crystal	symmetry	case	method	result
LaTi₀.₁₂₅Y₀.₈₇₅O₃	Pnma, no. 62	random alloy	r2SCAN+U	mean abs. μ_spin in Ti spheres 0.69 μB
Hf₀.₇₆₂Mo₀.₂₃₈S₂	P-3m1, no. 164	random alloy	r2SCAN+rVV10	mean abs. μ_spin in Mo spheres 0.72 μB
Ni₀.₇₅Co₀.₂₅Ta₂O₆	P4₂/mnm, no. 136	random alloy	r2SCAN+U	mean abs. μ_spin in Ni spheres 1.71 μB; mean abs. μ_spin in Co spheres 2.62 μB
Cr1.25V3.75Si3	I4/mcm	random alloy	r2SCAN meta-GGA	mean abs. μ_spin in V spheres 0.44 μB; mean abs. μ_spin in Cr spheres 1.75 μB
Mn₀.₂₅Zn₀.₇₅Pd	P4/mmm, no. 123	random alloy	r2SCAN meta-GGA	mean abs. μ_spin in Mn spheres 4.12 μB
Ca(Cr₀.₂₅Al₀.₇₅)₂O₄	Pnma, no. 62	random alloy	r2SCAN+U	mean abs. μ_spin in Cr spheres 2.42 μB
Cu2Cd0.5Fe0.5GeSe4	I-42m	random alloy	r2SCAN meta-GGA	mean abs. μ_spin in Fe spheres 3.29 μB
YSi₀.₂₃₃Ga₀.₇₆₇	Cmcm, no. 63	random alloy	r2SCAN meta-GGA	mean abs. μ_spin in Y spheres 0.11 μB